{"formula": "Pd(100) surface at 425 K under an incident Pd flux of 0.2 ML/s", "xc": "DFT-PBE", "terrace diffusion barrier E_d [eV]": 0.730, "step-down barrier E_down [eV]": 0.856}